## NaSiH (space group P21/m)
r2SCAN meta-GGA results
frequency of the lowest Γ-point optical mode (negative values denote imaginary frequencies): 131.5 cm^-1

## chalcopyrite magnesium silicon arsenide (space group I-42d)
r²SCAN+D3(BJ)-ATM results
frequency of the lowest Γ-point optical mode (negative values denote imaginary frequencies): 84.43 cm^-1
⟨ε$_∞$⟩: 8.654
directionally averaged long-wavelength refractive index: 2.942